clean (0001) surface of titanium, surface Ti atom (bonded to 9 Ti, and to O of the adsorbate; 0.1 Å above the adsorbate-free surface's top heavy atom; one of 2 alike) beside reacted MeOH (split into CH3O (on Ti) and H (on Ti)), at a coverage of 0.84/nm² | r²SCAN+rVV10 (remark: other products may be lower) | minimum Ti–Ti bond length: 2.81 Å | largest bonded Ti–Ti distance: 3.01 Å | Ti(surface)-O(adsorbate) bond distance: 2.09 Å